DFT results

Crystal, Space group, System, Functional, Remark, Result
α-Al2O3, "R-3c, no. 167", "C-vacancy pair (C_O–V_O), μ_tot(q = -1) = 1 μB, μ_tot(q = -2) = 0 μB, q = -2 in a metastable atomic configuration", r2SCAN meta-GGA, such values missed their lab check, "lattice relaxation energy in charge state -1, starting from the relaxed structure of charge state -2 1.19 eV; Huang–Rhys factor for lattice relaxation after the charge-state change -2 → -1, evaluated in charge state -1 21; 1D effective phonon energy ħΩ, charge -1, -1/-2 CCD 45 meV; lattice relaxation energy in charge state -2, starting from the relaxed structure of charge state -1 1.38 eV; Huang–Rhys factor for lattice relaxation after the charge-state change -1 → -2, evaluated in charge state -2 25; 1D effective phonon energy ħΩ, charge -2, -1/-2 CCD 46 meV"
monoclinic HfO2, -, "Sn-Li pair (Sn_Hf–Li_i), net magnetization 0 μB (q = +1), 1 μB (q = 0)", r2SCAN meta-GGA, one charge is never the lowest (negative U); from an extrapolated curve; such values missed their lab check, "lattice relaxation energy in charge state 0, starting from the relaxed structure of charge state +1 1.01 eV; Huang–Rhys factor for lattice relaxation after the charge-state change +1 → 0, evaluated in charge state 0 22"